crystal; method; d(Si–Cl) at the transition state for the bond being cleaved [Å]; transition-state imaginary-mode wavenumber with immobile slab atoms, sign dropped [cm⁻¹]; Q_ads^TS (Bader, net) [e]; zero-point energy correction to the forward activation energy [eV]
SiCl* → Cl* + Si* step on silicon-terminated CoSi2(111); rev-vdW-DF2; 3.12; 93; -0.42; -0.03